DFT results

Fm-3m CsF(100) deposited on Fm-3m RbH(100)
functional: r2SCAN+rVV10 with HSE06 band edges
VBO (CsF − RbH): -3.47 eV
CBO (CsF − RbH): -0.0305 eV

Fm-3m KBr(100) deposited on Pbam Ca2SnO4(010), lattice match 3
functional: r2SCAN+rVV10 with HSE06 band edges
VBO (KBr − Ca2SnO4): -0.348 eV
CBO (KBr − Ca2SnO4): 0.694 eV

Pbca HfO2(001) deposited on P63mc CdS(11-20)
functional: r2SCAN+rVV10 with HSE06 band edges
VBO (HfO2 − CdS): -1.67 eV
CBO (HfO2 − CdS): 2.15 eV

R-3m CdCl2(0001) deposited on P63/mmc YSF(0001)
functional: r2SCAN+rVV10 with HSE06 band edges
VBO (CdCl2 − YSF): -1.38 eV
CBO (CdCl2 − YSF): -0.0513 eV